β-LiGaO2 | r2SCANh | calculated least direct gap: 4.90 eV | density: 4.24 g/cm³ | energy above competing phases: -87 meV/atom; vs experiment: band gap = 5.2 eV, density = 4.187 g/cm³ (orthorhombic, point group mm2, single crystal)
cubic CoRhIn2 [#225], (111) facet | r²SCAN | work function: 4.23 eV
orthorhombic SiO [#53] | HSE06 | calculated least direct gap: 2.61 eV
cubic NaIn4PbSb3 [#215] | r2SCAN+rVV10 | formation energy: -0.15 eV per atom
triclinic InTaO [#1] | r²SCAN | magnetic moment: 0.00 μB per atom
Ti3Mn8Sn5 [Pm-3m], (100) surface | r²SCAN | surface energy: 1.15 J/m²
CoZn2In [Pmmn] | r2SCAN+rVV10 | shear modulus: 46 GPa | Young's modulus: 119 GPa
Y2CuO4 [P21/c] | HSE06 | magnetic moment: 0.00 μB per atom